Calculated properties

crystal, space group, system, functional, result
BBr15F4GaRb15, R3m, -, r²SCAN+rVV10, magnetization M 0.00 μB/atom
HgS2Sr, Pnma, -, DFT-r2SCAN, shear modulus of elasticity 17 GPa; E-modulus 43 GPa
KNaP2Zn2, P-3m1, -, r²SCAN+rVV10, calculated density 3.27 g/cm³; ΔE vs. competing phases -1 meV/atom; cohesive energy 2.64 eV per atom
Ac2AgO2P, R3m, -, DFT-r2SCAN, magnetization M 0.00 μB/atom
Ge2ScY, Amm2, -, r²SCAN+rVV10, K_0 93 GPa
O5SrY3, Cmcm, -, r²SCAN+rVV10, K_0 135 GPa
C6N22Si6Zr21, P-3m1, -, DFT-PBEsol, K_0 255 GPa
Li4P2Se6, C2/m, -, "the study of doping limits (r²SCAN+rVV10, against HSE06's band edges)", E_pin(p-type) − E_VBM 0.37 eV; E_C − E_F at the n-type doping limit 1.35 eV; lower of the n-type and p-type doping limits 0.37 eV
silver(I) selenate (Ag2SeO4), Fddd, (1 1 1) face, DFT-r2SCAN, valence band maximum below the vacuum level 5.87 eV
PbCr2Sn3O8(PO4)4, P1, -, G0W0@r²SCAN, computed E_g (G0W0) 4.78 eV
PdAl2Se3, Cc, -, DFT-r2SCAN, magnetization M 0.00 μB/atom
PdSb18Te9, P2/m, -, r²SCAN+rVV10, shear modulus of elasticity 20 GPa; E-modulus 50 GPa